When Sc4SiPTe2 (space group P2/m) is calculated with r²SCAN, the elastic modulus c$_{11}$ is 146 GPa, the elastic modulus c$_{12}$ is 40.0 GPa, the elastic modulus c$_{13}$ is 49.7 GPa, the elastic modulus c$_{22}$ is 144 GPa, the elastic modulus c$_{23}$ is 50.5 GPa and the elastic modulus c$_{33}$ is 134 GPa.